First-principles data

With r2SCAN, we obtain for Zn3P2O8 in P-1 a direction-averaged hole mass mh (harmonic mean) of 1.715 m_0 and an optical transition energy (median) of 12.11 eV.
With HISS, we obtain for MnGa2O4 in C2/m (remark: not the ground state) a direction-averaged hole mass mh (harmonic mean) of 1.254 m_0 and a max. atomic spin moment ms of 4.461 μ_B. Experimentally, MnGa2O4 (cubic, Fd-3m) has an ordered moment of 3.6 μB (for Mn, 4.2 K).
Calculations on AlGa2S3 in Cm with rev-vdW-DF2 (remark: doubtful) yield a direction-averaged hole mass mh (harmonic mean) of 0.894 m_0.
With LAK, we obtain for Li2SnS2Se in Cmc2_1 a direction-averaged hole mass mh (harmonic mean) of 0.827 m_0.
Calculations on Rb6Tl3As2P in C2 with r2SCAN yield a direction-averaged hole mass mh (harmonic mean) of 0.770 m_0, an arithmetic mean of the Voigt and Reuss shear moduli of 7.05 GPa, a polycrystalline Young's modulus (Hill) of 18.46 GPa, a mixing energy relative to Rb2TlAs and Rb2TlP in the Amm2 structure of 0.190 meV atom⁻¹, a νH of 0.308 and an aggregate compressional wave velocity VP of 2.356 km s⁻¹.
With LDA, we obtain for ZnAlGaSiAs4 in I-4 a direction-averaged hole mass mh (harmonic mean) of 0.176 m_0, an arithmetic mean of the Voigt and Reuss shear moduli of 45.56 GPa, a polycrystalline Young's modulus (Hill) of 114.0 GPa, a highest zone-center phonon frequency of the computed cell of 388.2 cm⁻¹, a mixing energy relative to ZnGa2SiAs4 and ZnAl2SiAs4 in the I-42m structure of 1.009 meV atom⁻¹ and a νH of 0.252.
With PBEsol, we obtain for MgCu2SiTe2S2 in Pmn2_1 a direction-averaged hole mass mh (harmonic mean) of 0.692 m_0 and a mixing energy relative to MgCu2SiS4 and MgCu2SiTe4 in the Pmn21 structure of 44.47 meV atom⁻¹.
Calculations on SiGe3S4 in C2 with r2SCAN+D3(BJ) yield a direction-averaged hole mass mh (harmonic mean) of 0.280 m_0.
With PBEsol, we obtain for FrAuI2Cl in I4/mmm a direction-averaged hole mass mh (harmonic mean) of 0.158 m_0.
Calculations on ScAl5N6 in P31m with HLE16 yield a direction-averaged hole mass mh (harmonic mean) of 1.908 m_0.
With WC, we obtain for InGaAlP3 in Cc a direction-averaged hole mass mh (harmonic mean) of 0.240 m_0.
With r2SCAN, we obtain for Al3GaS6 in Cm a direction-averaged hole mass mh (harmonic mean) of 0.797 m_0, an arithmetic mean of the Voigt and Reuss shear moduli of 22.07 GPa, a polycrystalline Young's modulus (Hill) of 54.53 GPa, a mixing energy relative to Ga2S3 and Al2S3 in the I41md structure of 1.663 meV atom⁻¹, a νH of 0.236 and an aggregate compressional wave velocity VP of 5.190 km s⁻¹.
With r2SCAN+rVV10, we obtain for CuHg2BS4 in I-4 a direction-averaged hole mass mh (harmonic mean) of 0.252 m_0.
Calculations on Cs2SnBr3ClI2 in Fmm2 with rSCAN (remark: doubtful) yield a direction-averaged hole mass mh (harmonic mean) of 1.102 m_0.
Calculations on Pb6Te3Se2S in Pmm2 with r2SCAN+rVV10 (remark: doubtful) yield a direction-averaged hole mass mh (harmonic mean) of 0.114 m_0.
Calculations on Ca5MgTe5S in Cm with r2SCAN yield a direction-averaged hole mass mh (harmonic mean) of 0.438 m_0 and a mixing energy relative to Ca5MgS6 and Ca5MgTe6 in the C2/m structure of 32.56 meV atom⁻¹.
With SCAN, we obtain for Sr2CaP4 in Fdd2 a direction-averaged hole mass mh (harmonic mean) of 1.583 m_0.
With optPBE-vdW, we obtain for K2CaSn2S4 in C2/m a direction-averaged hole mass mh (harmonic mean) of 0.815 m_0.
With SCAN+rVV10, we obtain for Ca3Ga2P4 in C2/c a direction-averaged hole mass mh (harmonic mean) of 0.315 m_0.
With TASK, we obtain for MgCdHg2S4 in I-42m a direction-averaged hole mass mh (harmonic mean) of 0.461 m_0.
With HISS, we obtain for HgZn4S3Te2 in Cm (remark: doubtful) a direction-averaged hole mass mh (harmonic mean) of 0.309 m_0.
With LAK, we obtain for Pb8Se3Te2S3 in P2/m a direction-averaged hole mass mh (harmonic mean) of 0.169 m_0 and an optical transition energy (median) of 2.978 eV.
With revTPSS, we obtain for Rb6BiAsS8 in P-43m (remark: doubtful) a direction-averaged hole mass mh (harmonic mean) of 2.912 m_0.
Calculations on In6TeS2Se3 in Cm with LDA (remark: doubtful: the gap is so narrow that the bands may be inverted) yield a direction-averaged hole mass mh (harmonic mean) of 0.113 m_0.